Calculated properties

Calculations on CoNiCu₄ in No. 123 with GGA-PBEsol (remark: without LO-TO splitting) yield a maximum zone-center phonon frequency (no LO-TO splitting) of 280 1/cm. With PET-OMAD-S (machine-learned potential), we obtain for half-Heusler TiPtGe a shear modulus (VRH average) of 58.20 GPa, a VRH Young's modulus of 155.2 GPa, a C11 of 205.9 GPa, a C12 of 130.0 GPa, a C44 of 77.54 GPa and a Poisson's ratio (Voigt–Reuss–Hill average) of 0.334. Calculations on Ga4PN2Sb in Pm with HSE06 hybrid DFT yield a V/N of 17 A^3/atom. With r²SCAN+rVV10, we obtain for Ga₃Al₂P₂Sb₃ in No. 160 (+4.5% shear strain between [11-20] and [1-100]) a strain energy Es of 6.946 meV atom⁻¹ and a shear stress of 1.972 GPa. Calculations on In₃AlN₃P in No. 156 with PET-OMat-S (machine-learned potential) yield a lowest zone-centre optic mode frequency (negative when imaginary) of 53.99 1/cm. With SCAN, we obtain for Ti₂MoCu in No. 123 a ΔHf of -0.2 eV per atom. Calculations on Al₃PAs₂ in No. 119 (at 1 GPa) with r2SCAN meta-GGA (remark: doubtful: two programs disagree under PBEsol) yield a c-axis lattice thermal conductivity at 300 K of 48.10 W/m-K. With OFR2, we obtain for Hf3Ge3N8 in R-3m (-1.5% biaxial strain in the (11-20) plane) a V/N of 11 A^3/atom. With HSE06 hybrid DFT, we obtain for PdAuZn in No. 8 a V/N of 15 A^3/atom. With HSE06 hybrid DFT, we obtain for ZrRhCo₄ in No. 216 a computed band-gap energy of 0.0 eV. Calculations on SrAg₂SiSTe₃ in No. 8 with HSE06 hybrid DFT yield a mean distance between the strontium site and the 7 closest atoms of 3.511 Å. With DFT-LDA, we obtain for Al₂CS in No. 122 an electron band mass of 0.32 m_0.